First-principles data

| Crystal | Space group | System | Theory | Result |
|---|---|---|---|---|
| CaGe₂Pt | R-3m, No. 166 | on the lattice of BaPtGe2 | HSE06 hybrid DFT | calculated band gap E_g 0.00 eV |
| La₃LuO | Pm-3m, No. 221 | - | r2SCAN meta-GGA | mean atomic volume 27.5 Å³ per atom |